Simulation summary

Within DFT (r2SCAN), spinel Cu₂GeO₄ is found to have a density of 5.79 g/cm³, an energy above competing phases of 42 meV/atom and a cohesive energy of 4.47 eV/atom.
La3BiO6 (R-3) was studied in DFT (r2SCAN), where its density equals 6.61 g/cm³, its energy above competing phases equals 56 meV/atom and its cohesive energy equals 6.17 eV/atom.
Within DFT (r2SCAN), the Ba-Ir-Ga compound Ba₃Ir₄Ga₄ (I4̄3m) is found to have a density of 9.86 g/cm³, an energy above competing phases of 54 meV/atom, a cohesive energy of 4.73 eV/atom and a states at Fermi level of 0.82 per eV per atom.
Within DFT (r2SCAN), ScAl7N8 (Cm) is found to have a density of 3.30 g/cm³, an energy above competing phases of 84 meV/atom and a cohesive energy of 5.83 eV/atom.
Sn4TeSe3 (Pm) was studied in r²SCAN+rVV10, where its density equals 6.10 g/cm³, its energy above competing phases equals 14 meV/atom and its cohesive energy equals 3.47 eV/atom.
Within DFT (r2SCAN), sodium barium aluminum hydride (NaBaAlH₆) (Pnma) is found to have a density of 2.85 g/cm³, an energy above competing phases of -2 meV/atom and a cohesive energy of 2.71 eV/atom.
Within DFT (PBEsol), nickel gallium arsenide (Ni₇GaAs₂) (I4/mmm) is found to have a density of 8.59 g/cm³, an energy above competing phases of 33 meV/atom and a states at Fermi level of 0.36 per eV per atom.
Within DFT (r2SCAN), Si₂ON₂ (disilicon dinitride oxide) (Cmc2₁) is found to have a density of 2.80 g/cm³, an energy above competing phases of -26 meV/atom and a cohesive energy of 6.18 eV/atom. In experiments on it, the density is 2.81 g/cm³ (orthorhombic, theoretical (full) density).
Within r²SCAN+rVV10, Sc2AsSe (P63/mmc) is found to have a density of 4.96 g/cm³, an energy above competing phases of -11 meV/atom, a cohesive energy of 5.34 eV/atom and a states at Fermi level of 0.52 per eV per atom.
Within DFT (r2SCAN), KSi₂N₃ (Cmc2₁) is found to have a density of 3.40 g/cm³, an energy above competing phases of 21 meV/atom and a cohesive energy of 5.21 eV/atom.
bismuth ruthenium oxide (BiRu₂O₆) (P3̄1m) was studied in DFT (r2SCAN), where its density equals 7.31 g/cm³, its energy above competing phases equals 28 meV/atom and its cohesive energy equals 4.71 eV/atom.
Ba2ZnAs2 (Ibam) was studied in r²SCAN+rVV10, where its density equals 5.38 g/cm³, its energy above competing phases equals -58 meV/atom and its cohesive energy equals 3.62 eV/atom.
(NH4)2S5 (P21/c) was studied in r²SCAN+rVV10, where its density equals 1.70 g/cm³, its energy above competing phases equals -24 meV/atom and its cohesive energy equals 3.21 eV/atom.
Within DFT (r2SCAN), Cd2Ge2AsP3 (C2) is found to have a density of 4.83 g/cm³, an energy above competing phases of 3 meV/atom and a cohesive energy of 3.03 eV/atom.
V6Mo5Ir (Immm) was studied in DFT (r2SCAN), where its density equals 9.56 g/cm³, its energy above competing phases equals 7 meV/atom, its cohesive energy equals 5.55 eV/atom and its states at Fermi level equals 0.51 per eV per atom.
Within DFT (r2SCAN), Ca2Ga2O5 (Ima2) is found to have a density of 4.58 g/cm³, an energy above competing phases of 9 meV/atom and a cohesive energy of 5.30 eV/atom.
HoNiAl (P-62m) was studied in DFT (r2SCAN), where its density equals 7.87 g/cm³, its energy above competing phases equals 9 meV/atom and its states at Fermi level equals 0.75 per eV per atom.
Within r²SCAN+U, CaCu2V2O8 (P-1) is found to have a density of 3.94 g/cm³ and an energy above competing phases of 46 meV/atom.
Al₂CS (I4̄2d) was studied in r²SCAN+rVV10, where its density equals 2.69 g/cm³, its energy above competing phases equals -22 meV/atom and its cohesive energy equals 5.30 eV/atom.
Within DFT (r2SCAN), the Nb-W-Rh compound Nb₆W₅Rh (Immm) is found to have a density of 13.09 g/cm³, an energy above competing phases of 34 meV/atom, a cohesive energy of 7.10 eV/atom and a states at Fermi level of 0.49 per eV per atom.
Within DFT (r2SCAN), barium platinum boride (Ba₂PtB₁₀) (Pbam) is found to have a density of 6.28 g/cm³, an energy above competing phases of 108 meV/atom and a cohesive energy of 5.92 eV/atom.
AgAsO3 (C2/m) was studied in DFT (r2SCAN), where its density equals 6.29 g/cm³ and its cohesive energy equals 3.83 eV/atom.
Within DFT (r2SCAN), barium palladium germanide (BaPdGe₃) (I4mm) is found to have a density of 7.02 g/cm³, an energy above competing phases of -38 meV/atom, a cohesive energy of 4.14 eV/atom and a states at Fermi level of 0.35 per eV per atom.
Within DFT (r2SCAN), Ga₂Ba₃O₅F₂ (I4/mmm) is found to have a density of 6.31 g/cm³, an energy above competing phases of 66 meV/atom and a cohesive energy of 5.22 eV/atom.